r2SCAN run on Be diffusion along the Σ5(210)[001] STGB in fcc Rh (remark: this method missed its lab check) finished: activation energy including any defect formation (along [001]) = 1.71 eV, activation energy including any defect formation (along [1-20]) = 2.32 eV, activation energy in the easiest direction minus the bulk's = -1.30 eV, activation energy in the easiest direction minus the bulk's, plus the segregation energy = -2.46 eV